Calculated properties

compound & space group & system & theory & remark & energy of formation [eV] \\
\hline
Al3Ga4P7 & Imm2 & neutral missing phosphorus atom (site 1 of 4), 28-atom host supercell, chemical potentials taken from the elemental phases & r2SCAN & - & 4.27 \\
ordered AlAs0.25Sb0.75 & P3m1 & neutral missing aluminum atom (site 4 of 4), 72-atom host supercell, chemical potentials taken from the elemental phases & r2SCAN & doubtful & 2.62 \\